Ni substituting for Si at the (110) twin boundary in MnP-type NiSi, 1.47 solute atoms per nm² by GGA-PBEsol (remark: not checked against measurements) => most-stable-site segregation energy, bulk NiSi same-site reference, negative when bound -1.01 eV